| formula | symmetry | case | theory | remark | result |
|---|---|---|---|---|---|
| MnFe | P-3m1 | (10-10) surface, 8.5 Å film | MVS | - | density of states within about 0.2 eV of the Fermi level 1.189 states/eV per atom; spin polarisation near the Fermi level -17.93 %; largest spin moment on one atom 3.426 μB |
| MgCe | Pm-3m | - | PBEsol | - | density of states within about 0.2 eV of the Fermi level 5.450 states/eV per atom; mean Fermi velocity 0.606 10⁵ m/s |
| rhombohedral Cu1 F6 Ni1 | R-3 | - | r2SCAN+rVV10 | doubtful | density of states within about 0.2 eV of the Fermi level 0.318 states/eV per atom; spin polarisation near the Fermi level -100 %; largest spin moment on one atom 1.054 μB |
| AuInSn | F-43m | (110) surface, 11.7 Å film | HSE06 | - | density of states within about 0.2 eV of the Fermi level 0.389 states/eV per atom |
| orthorhombic B1 N1 Ti2 | Cmcm | (001) surface, 9.0-Å-thick slab | TASK | - | density of states within about 0.2 eV of the Fermi level 0.353 states/eV per atom |
| tetragonal Ga2 La1 Ni1 Ru1 | P4/nmm | (100) surface, 8.7-Å-thick slab | PBEsol | doubtful | density of states within about 0.2 eV of the Fermi level 0.650 states/eV per atom |
| orthorhombic C2 U1 W1 | Pnma | (001) surface, 5.5-Å-thick slab | r2SCAN | - | density of states within about 0.2 eV of the Fermi level 0.985 states/eV per atom |
| orthorhombic C3 Fe1 La3 | Cmcm | (001) surface, 8.2-Å-thick slab | HSE06 | - | density of states within about 0.2 eV of the Fermi level 0.290 states/eV per atom; spin polarisation near the Fermi level -0.59 %; largest spin moment on one atom 1.924 μB |